Calculated properties

1. adsorbate-free Si(001)-(2x1), band of the Si-Si stretch of Si bonded to three Cl and Si (mixed with the symmetric Si-Cl stretch of Cl bonded to Si; one mode per cell) at the reacting site after the step SiHCl3(g) → SiCl3* + H* (at the two atoms of one dimer (bare Si and bare Si)), cell area 2.4 nm²: DFT (PBEsol) (remark: not checked against measurements; the product may have lower forms; rough, from few k-points) absolute IR intensity A per cell (E ∥ surface, both directions summed) 140 km/mol